Simulation summary

At the HISS level, the Cd2Zn3S2Se3 (11-20) surface in R3m, No. 160 (6.0 Å film) shows a VBM depth below vacuum of 6.66 eV. At the PBEsol level, a V_Si^0 center (site 4 of 5) in Sn7Si5 in Pm, No. 6 (24-atom cell, Si-rich) (remark: doubtful) shows an E_f of 1.28 eV. At the optPBE-vdW level, TaNb3Ru4 in I4/mmm, No. 139 shows an electronic DOS in a window of about ±0.4 eV centered on the Fermi energy of 1.132 states/eV per atom. At the rev-vdW-DF2 level, MgPt8 in I4/mmm shows an electronic DOS in a window of about ±0.2 eV centered on the Fermi energy of 0.951 states/eV per atom. According to PBEsol, Hg2Zn3Se3Te2 in Cm, No. 8 has a bulk modulus B of 53 GPa. At the r2SCAN+SOC level, Ni substituting for Rh (14-fold site) in Hf4Rh3Zn in I4/mmm (1 in 12) shows an electronic DOS in a window of about ±0.4 eV centered on the Fermi energy of 0.639 states/eV per atom. At the r2SCAN level, the Nb6WPd (100) surface in I4/mmm, No. 139 (6.9 Å film) shows a specific surface energy of 2.45 J/m^2. At the r2SCAN level, Rb2Na2Pb4SbAs3 in Cm, No. 8 shows a directional harmonic mean hole mass ⟨1/m_h*⟩⁻¹ of 0.420 m0, a VRH shear modulus G of 12.93 GPa, a modulus of elasticity (Hill average) of 32.71 GPa, a maximum zone-centre phonon frequency ω_max of the modelled cell of 179.1 cm^-1, an alloy formation enthalpy from the P3m1 parent compounds RbNaPb2As2 and RbNaPb2Sb2 of 4.026 meV per atom and a ν_H of 0.265. According to PBEsol, BaCaAg2As2 in P-3m1 has a bulk modulus B of 56 GPa. At the r2SCAN level, FrGaP in Immm shows a calculated band gap E_g of 0.00 eV. According to SOGGA, the CoPd2 (001) surface in I4/mmm, No. 139 (11.1 Å film) has a magnetic moment of 0.90 μB/atom. According to PBEsol, the CaSn2Te3 (10-10) surface in P-3m1, No. 164 (7.7 Å film) has an electron affinity of 4.29 eV. According to PBEsol, a Cu_Sn^0 center (site 1 of 2) in CuGaSn3O8 in Cm, No. 8 (26-atom cell) has an electronic DOS in a window of about ±0.4 eV centered on the Fermi energy of 0.458 states/eV per atom. According to HSE03, UAu2Al2 in Cmme (remark: not the ground state) has a calculated band gap E_g of 0.00 eV. According to AM05, a slab model of the (11-20) surface of Co3Cu (about 7 Å thick ({110} on the underlying cubic axes)) has an electron work function of 3.98 eV. According to SCAN+rVV10, a neutral Sc vacancy (10-fold site) in Sc3Si5 in P1 (32-atom cell, Si-rich) (remark: doubtful: it includes the strain energy of another functional's geometry) has an E_f of 2.10 eV. At the rVV10 level, a free-standing 2D crystal of H3OBr in R3m, No. 160 (1 layer) (remark: doubtful) shows a VBM depth below vacuum of 7.73 eV. According to HSE06, RbLiRuF6 in P312, No. 149 has a calculated band gap E_g of 2.48 eV. According to LDA, Y4CS3 in I4/mmm has an electronic DOS in a window of about ±0.2 eV centered on the Fermi energy of 0.303 states/eV per atom. At the PET-OMat-S (machine-learned potential) level, a free-standing 2D crystal of V3CrSe8 in R-3m, No. 166 (1 layer) (remark: doubtful: it includes the strain energy of another functional's geometry) shows a formation enthalpy of -0.63 eV/atom. According to HSE06, an Al_Sc^0 center (site 2 of 2) in YSc4AlN6 in C2/m, No. 12 (36-atom cell, from the pure elements) (remark: doubtful: it includes the strain energy of another functional's geometry) has an E_f of 2.12 eV. According to HISS, a (010) film of Mn2GeO4 (about 14 Å thick, with Mg for the outermost Mn) has a maximum local spin moment of 4.374 μ_B. At the PBEsol level, the (110) surface of Ag7Cu3 in P4/mmm (8.1 Å film) shows a specific surface energy of 1.25 J/m^2. According to PBEsol, a neutral In vacancy (site 3 of 3) in In3Ga2N5 in Cm (30-atom cell, from the pure elements) has an E_f of 6.16 eV.